CrPd2Au (space group P4/mmm), Mo substituting for Cr, 1 in 8 by PBEsol => substitution energy E_sub 0.25 eV